* SiGe (F-43m) with Ga on 0.926% of the Si sites (2.2×10²⁰ cm⁻³), ordered alloy, periodic array of neutral dopants, at the undoped r2SCAN lattice, no spin-orbit coupling: TASK on r²SCAN geometries (remark: not checked against measurements) Fermi level below the valence band edge (undoped host with as many holes in jellium) 0.153 eV
* Ge-doped GaAs (F-43m, 8.1×10²⁰ cm⁻³, 3.7% of As sites substituted), periodic array of neutral dopants, at the undoped r2SCAN lattice, no spin-orbit coupling: HSE06 on r²SCAN geometries (remark: not checked against measurements) Fermi level below the valence band edge (undoped host with as many holes in jellium) 0.264 eV
* Si3Ge:Ga (P-4m2, [Ga] = 2.5×10²⁰ cm⁻³, 2.08% of Ge sites), ordered alloy, periodic array of neutral dopants, at the undoped r2SCAN lattice, no spin-orbit coupling: LAK on r²SCAN geometries (remark: not checked against measurements) Fermi level below the valence band edge (undoped host with as many holes in rigid bands) 0.143 eV, density of states at the Fermi level (undoped host with as many holes in rigid bands) 2.9e+21 per eV per cm³
* Fd-3m Ge with [In_Ge] = 1.4×10²¹ cm⁻³ (3.12% of lattice sites), periodic array of neutral dopants, at the undoped r2SCAN lattice, no spin-orbit coupling, conduction band edge taken at L: HSE06 on r²SCAN geometries (remark: not checked against measurements) Fermi level below the valence band edge 0.464 eV, Fermi level below the conduction band edge 1.083 eV
* GaAs (F-43m) with Mg on 6.25% of the Ga sites (1.4×10²¹ cm⁻³), periodic array of neutral dopants, at the undoped r2SCAN lattice, no spin-orbit coupling: LAK on r²SCAN geometries (remark: not checked against measurements) Fermi level below the valence band edge 0.307 eV, Fermi level below the conduction band edge 1.781 eV
* In-doped SiGe (F-43m, 8.7×10²⁰ cm⁻³, 3.7% of Ge sites substituted), ordered alloy, periodic array of neutral dopants, at the undoped r2SCAN lattice, no spin-orbit coupling: HSE06 on r²SCAN geometries (remark: not checked against measurements; the Fermi level is uncertain) Fermi level below the valence band edge 0.334 eV, Fermi level below the conduction band edge 1.233 eV
* Si3Ge (P-4m2) with In on 1.56% of the Ge sites (1.9×10²⁰ cm⁻³), ordered alloy, periodic array of neutral dopants, at the undoped r2SCAN lattice, no spin-orbit coupling: r2SCAN (remark: not checked against measurements; the Fermi level is uncertain) Fermi level below the valence band edge 0.107 eV, Fermi level below the conduction band edge 0.603 eV
* Fd-3m Ge with [B_Ge] = 1.4×10²¹ cm⁻³ (3.12% of lattice sites), periodic array of neutral dopants, at the undoped r2SCAN lattice, no spin-orbit coupling, conduction band edge taken at L: LAK on r²SCAN geometries (remark: not checked against measurements) Fermi level below the valence band edge 0.475 eV, Fermi level below the conduction band edge 1.162 eV
* 2H-WS2 (P63/mmc) with Ta on 2% of the W sites (3.7×10²⁰ cm⁻³), bulk layered crystal, periodic array of neutral dopants, at the undoped r2SCAN+rVV10 lattice, no spin-orbit coupling: LAK on r²SCAN+rVV10 geometries (remark: not checked against measurements) Fermi level below the valence band edge 0.255 eV, Fermi level below the conduction band edge 1.417 eV
* In-doped Ge (Fd-3m, 8.1×10²⁰ cm⁻³, 1.85 at.% substitutional In), periodic array of neutral dopants, at the undoped r2SCAN lattice, no spin-orbit coupling, conduction band edge taken at L: TASK on r²SCAN geometries (remark: not checked against measurements) Fermi level below the valence band edge (undoped host with as many holes in rigid bands) 0.401 eV, density of states at the Fermi level (undoped host with as many holes in rigid bands) 3.4e+21 per eV per cm³
* Ga-doped SiGe (F-43m, 8.7×10²⁰ cm⁻³, 3.7% of Ge sites substituted), ordered alloy, periodic array of neutral dopants, at the undoped r2SCAN lattice, no spin-orbit coupling: r2SCAN (remark: not checked against measurements) Fermi level below the valence band edge (undoped host with as many holes in rigid bands) 0.328 eV, density of states at the Fermi level (undoped host with as many holes in rigid bands) 4.3e+21 per eV per cm³
* In-doped SiGe (F-43m, 7.3×10²⁰ cm⁻³, 3.12% of Si sites substituted), ordered alloy, periodic array of neutral dopants, at the undoped r2SCAN lattice, no spin-orbit coupling: TASK on r²SCAN geometries (remark: not checked against measurements) Fermi level below the valence band edge (undoped host with as many holes in jellium) 0.329 eV
* 2H-MoSe2 (P63/mmc) with P on 2.08% of the Se sites (6.7×10²⁰ cm⁻³), bulk layered crystal, periodic array of neutral dopants, at the undoped r2SCAN+rVV10 lattice, no spin-orbit coupling: r²SCAN on r²SCAN+rVV10 geometries (remark: not checked against measurements; the sampled k-points may miss some valleys) Fermi level below the valence band edge (undoped host with as many holes in jellium) 0.285 eV
* Nb-substituted 2H-MoTe2 (P63/mmc, 3.12% of Mo replaced, N_Nb = 4.1×10²⁰ cm⁻³), bulk layered crystal, periodic array of neutral dopants, at the undoped r2SCAN+rVV10 lattice, no spin-orbit coupling: TASK on r²SCAN+rVV10 geometries (remark: not checked against measurements; the sampled k-points may miss some valleys) Fermi level below the valence band edge 0.087 eV, Fermi level below the conduction band edge 1.148 eV
* C-doped InP (F-43m, 6.1×10²⁰ cm⁻³, 3.12% of P sites substituted), periodic array of neutral dopants, at the undoped r2SCAN+rVV10 lattice, no spin-orbit coupling: HSE06 on r²SCAN geometries (remark: not checked against measurements) Fermi level below the valence band edge 0.179 eV, Fermi level below the conduction band edge 1.452 eV
* F-43m SiGe with [Al_Si] = 1.5×10²¹ cm⁻³ (6.25% of Si sites), ordered alloy, periodic array of neutral dopants, at the undoped r2SCAN lattice, no spin-orbit coupling: HSE06 on r²SCAN geometries (remark: not checked against measurements) Fermi level below the valence band edge (undoped host with as many holes in jellium) 0.450 eV
* Nb-substituted 2H-MoSe2 (P63/mmc, 2% of Mo replaced, N_Nb = 3.2×10²⁰ cm⁻³), bulk layered crystal, periodic array of neutral dopants, at the undoped r2SCAN+rVV10 lattice, no spin-orbit coupling: r²SCAN on r²SCAN+rVV10 geometries (remark: not checked against measurements) Fermi level below the valence band edge (undoped host with as many holes in rigid bands) 0.180 eV, density of states at the Fermi level (undoped host with as many holes in rigid bands) 2.7e+21 per eV per cm³
* V-substituted 2H-WS2 (P63/mmc, 4.17% of W replaced, N_V = 7.7×10²⁰ cm⁻³), bulk layered crystal, periodic array of neutral dopants, at the undoped r2SCAN+rVV10 lattice, no spin-orbit coupling: r²SCAN on r²SCAN+rVV10 geometries (remark: not checked against measurements) Fermi level below the valence band edge (undoped host with as many holes in rigid bands) 0.424 eV, density of states at the Fermi level (undoped host with as many holes in rigid bands) 3.1e+21 per eV per cm³
* GaN (P63mc) with Mg on 6.25% of the Ga sites (2.7×10²¹ cm⁻³), periodic array of neutral dopants, at the undoped r2SCAN lattice, no spin-orbit coupling: LAK on r²SCAN geometries (remark: not checked against measurements) Fermi level below the valence band edge (undoped host with as many holes in jellium) 0.264 eV
* SiGe (F-43m) with Ga on 3.12% of the Si sites (7.3×10²⁰ cm⁻³), ordered alloy, periodic array of neutral dopants, at the undoped r2SCAN lattice, no spin-orbit coupling: TASK on r²SCAN geometries (remark: not checked against measurements) Fermi level below the valence band edge 0.319 eV, Fermi level below the conduction band edge 1.367 eV
* 3C-SiC (F-43m) with Al on 6.25% of the Si sites (3.0×10²¹ cm⁻³), periodic array of neutral dopants, at the undoped r2SCAN lattice, no spin-orbit coupling: r2SCAN (remark: not checked against measurements) Fermi level below the valence band edge (undoped host with as many holes in jellium) 0.261 eV
* GaAs (F-43m) with Be on 3.7% of the Ga sites (8.1×10²⁰ cm⁻³), periodic array of neutral dopants, at the undoped r2SCAN lattice, no spin-orbit coupling: LAK on r²SCAN geometries (remark: not checked against measurements) Fermi level below the valence band edge 0.243 eV, Fermi level below the conduction band edge 1.666 eV
* 2H-MoSe2 (P63/mmc) with As on 6.25% of the Se sites (2.0×10²¹ cm⁻³), bulk layered crystal, periodic array of neutral dopants, at the undoped r2SCAN+rVV10 lattice, no spin-orbit coupling: r²SCAN on r²SCAN+rVV10 geometries (remark: not checked against measurements) Fermi level below the valence band edge (undoped host with as many holes in rigid bands) 0.466 eV, density of states at the Fermi level (undoped host with as many holes in rigid bands) 1.3e+22 per eV per cm³
* F-43m GaAs with [Ge_As] = 1.4×10²¹ cm⁻³ (6.25% of As sites), periodic array of neutral dopants, at the undoped r2SCAN lattice, no spin-orbit coupling: LAK on r²SCAN geometries (remark: not checked against measurements) Fermi level below the valence band edge (undoped host with as many holes in jellium) 0.340 eV
* Cd-doped InAs (F-43m, 6.6×10²⁰ cm⁻³, 3.7% of In sites substituted), periodic array of neutral dopants, at the undoped r2SCAN+rVV10 lattice, no spin-orbit coupling: LAK on r²SCAN geometries (remark: not checked against measurements) Fermi level below the valence band edge 0.192 eV, Fermi level below the conduction band edge 0.755 eV
* InAs (F-43m) with Si on 6.25% of the As sites (1.1×10²¹ cm⁻³), periodic array of neutral dopants, at the undoped r2SCAN+rVV10 lattice, no spin-orbit coupling: HSE06 on r²SCAN geometries (remark: not checked against measurements) Fermi level below the valence band edge (undoped host with as many holes in jellium) 0.299 eV
* 3C-SiC (F-43m) with B on 3.12% of the Si sites (1.5×10²¹ cm⁻³), periodic array of neutral dopants, at the undoped r2SCAN lattice, no spin-orbit coupling: r2SCAN (remark: not checked against measurements) Fermi level below the valence band edge (undoped host with as many holes in rigid bands) 0.159 eV, density of states at the Fermi level (undoped host with as many holes in rigid bands) 1.3e+22 per eV per cm³
* Si (Fd-3m) with Al on 0.781% of the Si sites (3.9×10²⁰ cm⁻³), periodic array of neutral dopants, at the undoped r2SCAN lattice, no spin-orbit coupling: LAK on r²SCAN geometries (remark: not checked against measurements) Fermi level below the valence band edge (undoped host with as many holes in jellium) 0.163 eV
* Al-doped SiGe (F-43m, 2.2×10²⁰ cm⁻³, 0.926% of Ge sites substituted), ordered alloy, periodic array of neutral dopants, at the undoped r2SCAN lattice, no spin-orbit coupling: r2SCAN (remark: not checked against measurements) Fermi level below the valence band edge 0.133 eV, Fermi level below the conduction band edge 0.885 eV
* heavily beryllium-doped GaN (P63mc, 2.78% of the gallium replaced, 1.2×10²¹ dopant atoms/cm³), periodic array of neutral dopants, at the undoped r2SCAN lattice, no spin-orbit coupling: LAK on r²SCAN geometries (remark: not checked against measurements) Fermi level below the valence band edge (undoped host with as many holes in rigid bands) 0.159 eV, density of states at the Fermi level (undoped host with as many holes in rigid bands) 1.2e+22 per eV per cm³
* N-substituted 2H-WS2 (P63/mmc, 1.56% of S replaced, N_N = 5.7×10²⁰ cm⁻³), bulk layered crystal, periodic array of neutral dopants, at the undoped r2SCAN+rVV10 lattice, no spin-orbit coupling: LAK on r²SCAN+rVV10 geometries (remark: not checked against measurements) Fermi level below the valence band edge (undoped host with as many holes in rigid bands) 0.368 eV, density of states at the Fermi level (undoped host with as many holes in rigid bands) 2.6e+21 per eV per cm³
* SiGe (F-43m) with B on 1.56% of the Ge sites (3.7×10²⁰ cm⁻³), ordered alloy, periodic array of neutral dopants, at the undoped r2SCAN lattice, no spin-orbit coupling: TASK on r²SCAN geometries (remark: not checked against measurements) Fermi level below the valence band edge (undoped host with as many holes in jellium) 0.213 eV